Relaxed structures from a DFT study of AlH3(N(CH3)3) adsorbed on Al-terminated θ-CuAl2(001) precovered with 3.3 (Cp) per nm²

They can include metastable forms and reference structures, such as a clean host or a free molecule. Learned potentials proposed many of the starting structures, and made any amorphous part.

A slab (Al81C33Cu30H42N), relaxed in rev-vdW-DF2 with the first 60 atoms held:
187
Lattice="13.5152 0 0 0 13.5152 0 0 0 30" pbc="T T F"
Al 2.275 0.068 6
Al 5.474 0.428 6
Al 13.447 2.275 6
Al 3.131 2.635 6
Al 7.681 2.771 6
Al 10.88 3.131 6
Al 5.338 4.978 6
Al 8.537 5.338 6
Al 13.087 5.474 6
Al 2.771 5.834 6
Al 10.744 7.681 6
Al 0.428 8.041 6
Al 4.978 8.177 6
Al 8.177 8.537 6
Al 2.635 10.384 6
Al 5.834 10.744 6
Al 10.384 10.88 6
Al 0.068 11.24 6
Al 8.041 13.087 6
Al 11.24 13.447 6
Cu 0 0 7.218
Cu 9.461 1.352 7.218
Cu 5.406 2.703 7.218
Cu 1.352 4.055 7.218
Cu 10.812 5.406 7.218
Cu 6.758 6.758 7.218
Cu 2.703 8.109 7.218
Cu 12.164 9.461 7.218
Cu 8.109 10.812 7.218
Cu 4.055 12.164 7.218
Al 3.987 0.924 8.435
Al 7.186 1.284 8.435
Al 11.736 1.42 8.435
Al 1.42 1.779 8.435
Al 9.393 3.627 8.435
Al 12.592 3.987 8.435
Al 3.627 4.122 8.435
Al 6.826 4.482 8.435
Al 1.284 6.33 8.435
Al 4.482 6.69 8.435
Al 9.033 6.826 8.435
Al 12.232 7.186 8.435
Al 6.69 9.033 8.435
Al 9.888 9.393 8.435
Al 0.924 9.529 8.435
Al 4.122 9.888 8.435
Al 12.096 11.736 8.435
Al 1.779 12.096 8.435
Al 6.33 12.232 8.435
Al 9.529 12.592 8.435
Cu 0 0 9.653
Cu 9.461 1.352 9.653
Cu 5.406 2.703 9.653
Cu 1.352 4.055 9.653
Cu 10.812 5.406 9.653
Cu 6.758 6.758 9.653
Cu 2.703 8.109 9.653
Cu 12.164 9.461 9.653
Cu 8.109 10.812 9.653
Cu 4.055 12.164 9.653
Al 0.422 7.979 10.735
Al 2.313 0.105 10.79
Al 13.451 2.25 10.821
Al 3.142 2.633 10.848
Al 7.67 2.787 10.77
Al 10.913 3.104 10.819
Al 5.335 4.971 10.765
Al 13.103 5.44 10.844
Al 2.797 5.81 10.838
Al 10.7 7.666 10.773
Al 5.01 8.184 10.831
Al 5.842 10.734 10.779
Al 0.112 11.198 10.839
Al 5.456 0.425 10.95
Al 8.547 5.314 10.853
Al 8.146 8.548 10.854
Al 2.642 10.343 10.872
Al 10.404 10.929 10.899
Al 7.974 13.115 10.858
Al 11.255 13.487 10.965
Cu 9.448 1.421 12.094
Cu 1.367 4.031 12.099
Cu 10.843 5.343 12.109
Cu 12.18 9.416 12.101
Cu 8.117 10.79 12.148
Cu 4.064 12.134 12.081
Cu 5.342 2.675 12.154
Cu 6.842 6.802 12.173
Cu 2.751 8.065 12.178
Cu 0.022 13.477 12.163
Al 6.842 4.465 13.007
Al 4.55 6.482 12.996
Al 12.312 7.072 13.031
Al 9.86 9.112 12.978
Al 1.839 11.972 13.037
Al 1.529 1.717 13.061
Al 12.592 3.771 13.053
Al 4.374 9.799 13.054
Al 9.432 12.649 13.087
Al 12.235 11.647 13.177
Al 7.325 1.741 13.312
Al 9.494 3.647 13.295
Al 3.533 3.985 13.344
Al 1.383 6.172 13.288
Al 9.11 6.588 13.334
Al 0.779 8.959 13.286
Al 6.25 11.98 13.268
Al 4.043 0.832 13.386
Al 11.693 1.32 13.412
Al 6.94 9.005 13.544
C 10.305 12.711 14.91
C 6.176 13.125 14.96
C 7.143 0.809 15.13
C 1.728 11.106 15.079
C 11.5 11.751 15.112
C 4.806 0.262 15.241
C 10.958 0.571 15.198
C 0.754 10.008 15.248
H 13.193 10.148 15.313
H 8.161 0.526 15.432
H 11.204 10.716 15.361
H 1.419 12.121 15.379
H 10.242 1.34 15.527
C 3.151 4.15 15.493
C 9.44 4.118 15.493
C 8.959 5.5 15.506
H 7.892 5.741 15.54
H 7.903 7.743 15.467
C 2.498 5.445 15.57
H 3.015 6.404 15.586
C 7.4 8.704 15.59
C 2.978 10.57 15.569
H 3.917 11.116 15.642
H 4.031 13.093 15.617
H 8.764 3.273 15.656
H 4.212 4.017 15.732
H 9.54 12.49 15.689
C 2.139 3.178 15.817
C 1.432 8.919 15.842
H 9.164 10.111 15.842
H 6.398 12.391 15.764
H 2.308 2.108 15.924
C 1.141 5.227 15.852
C 0.921 3.827 15.988
C 10.766 4.146 16.018
H 0.391 6 15.987
C 10.012 6.299 16.014
C 2.789 9.261 16.009
C 5.119 1.393 16.136
C 6.436 1.712 16.068
H 0.969 7.982 16.142
C 8.145 9.842 16.12
C 12.336 12.445 16.124
C 12.028 0.25 16.167
H 11.384 3.266 16.18
H 13.484 3.349 16.197
H 9.976 7.378 16.166
H 5.376 7.934 16.182
C 11.121 5.471 16.29
C 6.119 8.722 16.284
H 3.55 8.614 16.433
H 5.999 5.383 16.495
H 6.894 2.562 16.578
H 4.389 1.925 16.745
H 12.076 5.812 16.681
H 13.119 11.969 16.714
H 12.539 0.988 16.791
C 7.329 10.527 16.996
C 6.069 9.836 17.092
H 7.588 11.444 17.526
H 5.227 10.15 17.71
H 7.896 7.074 17.903
H 8.331 4.705 17.952
Al 5.329 5.352 17.971
H 4.361 6.591 18.317
H 4.903 3.892 18.497
C 7.541 7.031 18.939
C 7.958 4.642 18.982
H 7.499 3.658 19.145
H 6.782 7.81 19.079
N 6.94 5.699 19.202
H 8.389 7.205 19.623
H 8.803 4.776 19.679
C 6.459 5.642 20.602
H 6.011 4.658 20.791
H 5.698 6.419 20.753
H 7.297 5.808 21.3

A slab (Al81C33Cu30H42N), relaxed in rev-vdW-DF2 with the first 60 atoms held:
187
Lattice="13.5152 0 0 0 13.5152 0 0 0 32.5" pbc="T T F"
Al 2.275 0.068 6
Al 5.474 0.428 6
Al 13.447 2.275 6
Al 3.131 2.635 6
Al 7.681 2.771 6
Al 10.88 3.131 6
Al 5.338 4.978 6
Al 8.537 5.338 6
Al 13.087 5.474 6
Al 2.771 5.834 6
Al 10.744 7.681 6
Al 0.428 8.041 6
Al 4.978 8.177 6
Al 8.177 8.537 6
Al 2.635 10.384 6
Al 5.834 10.744 6
Al 10.384 10.88 6
Al 0.068 11.24 6
Al 8.041 13.087 6
Al 11.24 13.447 6
Cu 0 0 7.218
Cu 9.461 1.352 7.218
Cu 5.406 2.703 7.218
Cu 1.352 4.055 7.218
Cu 10.812 5.406 7.218
Cu 6.758 6.758 7.218
Cu 2.703 8.109 7.218
Cu 12.164 9.461 7.218
Cu 8.109 10.812 7.218
Cu 4.055 12.164 7.218
Al 3.987 0.924 8.435
Al 7.186 1.284 8.435
Al 11.736 1.419 8.435
Al 1.419 1.779 8.435
Al 9.393 3.627 8.435
Al 12.591 3.987 8.435
Al 3.627 4.122 8.435
Al 6.826 4.482 8.435
Al 1.284 6.33 8.435
Al 4.482 6.69 8.435
Al 9.033 6.826 8.435
Al 12.232 7.186 8.435
Al 6.69 9.033 8.435
Al 9.889 9.393 8.435
Al 0.924 9.529 8.435
Al 4.122 9.889 8.435
Al 12.096 11.736 8.435
Al 1.779 12.096 8.435
Al 6.33 12.232 8.435
Al 9.529 12.591 8.435
Cu 0 0 9.653
Cu 9.461 1.352 9.653
Cu 5.406 2.703 9.653
Cu 1.352 4.055 9.653
Cu 10.812 5.406 9.653
Cu 6.758 6.758 9.653
Cu 2.703 8.109 9.653
Cu 12.164 9.461 9.653
Cu 8.109 10.812 9.653
Cu 4.055 12.164 9.653
Al 2.3 0.071 10.795
Al 13.45 2.25 10.822
Al 7.663 2.778 10.781
Al 10.908 3.101 10.823
Al 5.334 4.975 10.769
Al 13.109 5.455 10.842
Al 2.789 5.814 10.841
Al 10.685 7.669 10.76
Al 0.435 8.003 10.761
Al 5.828 10.733 10.823
Al 0.145 11.199 10.849
Al 5.455 0.426 10.942
Al 3.134 2.62 10.856
Al 8.542 5.31 10.853
Al 4.996 8.201 10.871
Al 8.111 8.553 10.887
Al 2.677 10.341 10.946
Al 10.396 10.917 10.903
Al 7.975 13.107 10.862
Al 11.242 13.479 10.961
Cu 9.433 1.414 12.1
Cu 1.374 4.034 12.114
Cu 10.841 5.339 12.102
Cu 12.176 9.41 12.084
Cu 4.068 12.143 12.077
Cu 0.001 13.478 12.149
Cu 5.33 2.667 12.158
Cu 6.842 6.783 12.161
Cu 2.733 8.051 12.16
Cu 8.1 10.774 12.166
Al 12.59 3.772 13.047
Al 6.812 4.47 13.024
Al 4.554 6.539 13.026
Al 12.298 7.076 13.03
Al 9.861 9.107 12.986
Al 1.529 1.706 13.063
Al 9.425 12.637 13.105
Al 12.267 11.621 13.184
Al 1.878 12.213 13.211
Al 7.315 1.75 13.329
Al 9.483 3.652 13.299
Al 1.385 6.178 13.318
Al 9.113 6.578 13.339
Al 0.764 8.954 13.322
Al 4.134 9.872 13.337
Al 6.241 11.981 13.287
Al 4.06 0.822 13.406
Al 11.679 1.321 13.396
Al 3.555 4.015 13.353
Al 6.728 8.997 13.497
C 1.935 11.108 14.942
C 10.318 12.706 14.923
C 6.194 13.129 14.982
C 0.933 9.952 15.111
C 11.509 11.74 15.108
C 10.978 0.562 15.198
C 7.142 0.83 15.152
H 8.302 8.18 15.204
C 3.277 10.407 15.205
C 4.814 0.246 15.264
H 13.425 10.217 15.392
H 11.224 10.705 15.366
H 8.165 0.565 15.452
H 10.274 1.336 15.543
C 3.202 4.15 15.517
C 9.427 4.173 15.495
C 8.999 5.575 15.512
C 7.381 8.707 15.486
C 2.605 5.468 15.596
H 7.955 5.879 15.599
H 3.149 6.411 15.613
H 4.093 11.032 15.595
H 4.048 13.06 15.629
H 8.73 3.356 15.694
H 1.754 11.863 15.743
H 9.569 12.496 15.721
C 2.142 3.217 15.816
H 4.25 3.968 15.776
C 1.232 5.309 15.835
H 8.27 10.765 15.81
H 6.421 12.405 15.794
H 2.264 2.14 15.919
C 0.951 3.916 15.964
C 10.777 4.158 15.952
H 0.528 6.122 15.988
C 10.105 6.336 15.965
C 1.614 8.969 15.963
C 2.953 9.219 15.993
C 12.087 0.246 16.118
C 6.423 1.715 16.1
H 11.368 3.257 16.103
H 6.06 6.972 16.146
H 10.111 7.415 16.119
C 7.562 10.004 16.137
C 12.393 12.439 16.067
C 5.112 1.373 16.167
H 13.491 3.477 16.153
C 11.196 5.474 16.186
C 6.402 7.995 16.312
H 1.117 8.126 16.442
H 12.181 5.781 16.527
H 3.704 8.61 16.491
H 6.879 2.55 16.637
H 13.215 11.971 16.609
H 12.629 0.988 16.709
H 4.368 1.877 16.783
C 6.703 10.081 17.211
C 5.995 8.835 17.324
H 6.578 10.937 17.875
H 5.269 8.598 18.102
H 8.205 7.248 18.477
H 9.334 5.138 18.81
H 9.703 8.149 18.902
H 10.857 5.986 19.235
C 8.782 7.687 19.3
C 9.915 5.571 19.635
H 6.765 5.2 19.659
H 8.169 8.456 19.786
N 9.117 6.634 20.287
H 10.141 4.786 20.368
Al 7.376 5.807 21.025
H 10.828 7.66 21.039
C 9.884 7.224 21.408
H 6.658 7.117 21.62
H 9.28 8.006 21.883
H 7.984 4.753 22.075
H 10.103 6.443 22.147

A slab (Al80C30Cu30H30), relaxed in rev-vdW-DF2 with the first 60 atoms held:
170
Lattice="13.5152 0 0 0 13.5152 0 0 0 30" pbc="T T F"
Al 2.275 0.068 6
Al 5.474 0.428 6
Al 13.447 2.275 6
Al 3.131 2.635 6
Al 7.681 2.771 6
Al 10.88 3.131 6
Al 5.338 4.978 6
Al 8.537 5.338 6
Al 13.087 5.474 6
Al 2.771 5.834 6
Al 10.744 7.681 6
Al 0.428 8.041 6
Al 4.978 8.177 6
Al 8.177 8.537 6
Al 2.635 10.384 6
Al 5.834 10.744 6
Al 10.384 10.88 6
Al 0.068 11.24 6
Al 8.041 13.087 6
Al 11.24 13.447 6
Cu 0 0 7.218
Cu 9.461 1.352 7.218
Cu 5.406 2.703 7.218
Cu 1.352 4.055 7.218
Cu 10.812 5.406 7.218
Cu 6.758 6.758 7.218
Cu 2.703 8.109 7.218
Cu 12.164 9.461 7.218
Cu 8.109 10.812 7.218
Cu 4.055 12.164 7.218
Al 3.987 0.924 8.435
Al 7.186 1.284 8.435
Al 11.736 1.419 8.435
Al 1.419 1.779 8.435
Al 9.393 3.627 8.435
Al 12.591 3.987 8.435
Al 3.627 4.122 8.435
Al 6.826 4.482 8.435
Al 1.284 6.33 8.435
Al 4.482 6.69 8.435
Al 9.033 6.826 8.435
Al 12.232 7.186 8.435
Al 6.69 9.033 8.435
Al 9.889 9.393 8.435
Al 0.924 9.529 8.435
Al 4.122 9.889 8.435
Al 12.096 11.736 8.435
Al 1.779 12.096 8.435
Al 6.33 12.232 8.435
Al 9.529 12.591 8.435
Cu 0 0 9.653
Cu 9.461 1.352 9.653
Cu 5.406 2.703 9.653
Cu 1.352 4.055 9.653
Cu 10.812 5.406 9.653
Cu 6.758 6.758 9.653
Cu 2.703 8.109 9.653
Cu 12.164 9.461 9.653
Cu 8.109 10.812 9.653
Cu 4.055 12.164 9.653
Al 2.309 0.089 10.848
Al 13.447 2.302 10.815
Al 7.717 2.795 10.805
Al 10.88 3.147 10.835
Al 5.314 4.966 10.802
Al 8.554 5.336 10.782
Al 2.768 5.813 10.786
Al 0.426 7.989 10.805
Al 5.014 8.196 10.818
Al 2.639 10.401 10.786
Al 5.845 10.739 10.788
Al 10.391 10.86 10.788
Al 0.094 11.256 10.839
Al 11.257 13.434 10.832
Al 5.465 0.428 10.931
Al 3.168 2.651 10.864
Al 13.093 5.44 10.861
Al 10.719 7.69 10.914
Al 8.186 8.517 10.938
Al 8.006 13.085 10.868
Cu 0.013 0.027 12.117
Cu 5.411 2.724 12.123
Cu 6.74 6.74 12.101
Cu 2.725 8.078 12.101
Cu 12.212 9.468 12.145
Cu 8.142 10.773 12.128
Cu 9.508 1.392 12.151
Cu 1.417 4.042 12.159
Cu 10.817 5.391 12.159
Cu 4.038 12.156 12.157
Al 1.589 1.739 13.042
Al 11.886 1.686 13.043
Al 7.03 4.41 12.987
Al 4.409 6.47 12.968
Al 12.419 7.149 13.049
Al 1.057 9.641 12.973
Al 4.226 9.785 13.04
Al 9.755 12.578 12.997
Al 7.231 1.27 13.089
Al 1.432 6.276 13.226
Al 8.955 6.55 13.265
Al 6.182 11.65 13.341
Al 1.78 12.233 13.324
Al 4.117 0.859 13.374
Al 12.703 4.247 13.393
Al 6.812 8.906 13.421
Al 10.104 9.89 13.376
Al 12.333 11.752 13.35
Al 9.642 3.549 13.533
Al 3.651 3.838 13.567
C 6.626 0.51 14.883
C 8.968 7.662 14.966
C 9.888 8.9 15.143
C 6.68 12.509 15.125
C 5.16 0.837 15.179
C 7.568 8.259 15.241
H 8.277 2.732 15.327
H 5.948 5.202 15.413
H 10.918 8.659 15.448
H 7.664 12.083 15.369
H 4.98 1.865 15.505
C 12.804 4.992 15.538
C 13.372 11.721 15.538
C 1.231 12.223 15.496
H 7.264 1.008 15.65
C 9.284 3.111 15.563
H 3.308 5.156 15.573
C 12.27 6.331 15.645
H 6.82 7.526 15.586
C 3.899 4.233 15.66
H 1.389 4.271 15.683
C 0.704 5.111 15.65
C 1.048 6.479 15.713
H 11.211 6.558 15.733
H 13.111 10.668 15.658
H 2.092 11.595 15.744
C 1.153 0.099 15.827
H 10.385 1.144 15.754
H 12.243 4.103 15.845
H 9.208 6.964 15.798
C 13.337 7.224 15.759
H 2.005 0.77 15.921
C 5.327 4.477 15.943
H 2.039 6.886 15.913
H 13.264 8.305 15.873
C 12.537 12.812 15.872
C 13.329 0.461 15.997
C 5.568 12.233 16.049
H 11.459 12.75 16.019
C 9.144 9.752 16.104
C 4.706 13.289 16.079
H 12.955 1.463 16.196
C 10.218 2.144 16.15
C 7.84 9.382 16.161
H 8.66 5.13 16.387
C 9.306 4.259 16.477
H 9.584 10.603 16.629
H 5.417 11.285 16.567
C 3.472 3.315 16.73
H 3.785 13.323 16.66
H 7.076 9.878 16.759
H 2.458 2.944 16.877
C 5.707 3.724 17.027
C 10.789 2.705 17.268
C 4.552 3.012 17.518
H 6.707 3.677 17.457
C 10.219 4.017 17.472
H 11.539 2.244 17.912
H 10.483 4.696 18.282
H 4.555 2.326 18.365
